rev-vdW-DF2 gives the Zn_4 cluster on the clean wurtzite ZnO(10-10) surface (lowest-energy structure found, unreacted with the surface) (remark: the same calculation in r2SCAN+rVV10 missed its lab check) a per-atom dissociation energy of the supported cluster into isolated adatoms of -0.02 eV, an energy cost of splitting off one atom as an isolated adatom of 0.15 eV, an excess energy per atom relative to the bulk metal of 0.33 eV and a cohesive energy per atom of the adsorbed cluster, including its bonding to the surface, vs. free atoms (positive = bound) of 0.77 eV.
r2SCAN+rVV10 predicts that CF₂ on 1 ML OH-capped Si(111) (one OH atop each top Si) (coverage 0.87 × 10¹⁴ cm⁻², molecular state) (remark: an idealized termination; at best metastable, as a reacted form is lower in r2SCAN+rVV10) has a nearest nonbonded approach of adsorbate C to surface H of 1.92 angstrom and a largest adsorption-induced change in C-F bond length of -0.003 angstrom.
HSE gives Sb at the Y position (SbY) in cubic yttrium sesquioxide [Ia-3] (charge +1, spin 1/2, on the Y site with 6 O at a mean 2.28 Å, about C3 symmetry, nucleus: Y with 6 O at 2.24 to 2.32 Å, 4.02 Å from the atom with the most spin, mean of 3 alike) (remark: this charge is never the stable one; the isotropic part lacks core polarization) a ⁸⁹Y Fermi contact coupling a_iso of -3.28 MHz and a ⁸⁹Y uniaxial hyperfine constant (A∥ − a_iso)/2 of -0.36 MHz.
r²SCAN predicts that an O atom (bonded to 3 Ga; 2.65 Å from the defect) at an O vacancy holding one H (charge +1; as H on metal; the missing O was bonded to 3 Ga; nearest metals Ga at 1.9 Å, Ga at 2.0 Å, Ga at 2.4 Å, Ga at 2.8 Å and Ga at 3.6 Å) in am-Ga₂O₃ (remark: such values missed their lab check; a learned potential made the glass) has a NQCC C_Q for ¹⁷O of 6.03 MHz and an electric-field-gradient (EFG) asymmetry η of 0.14.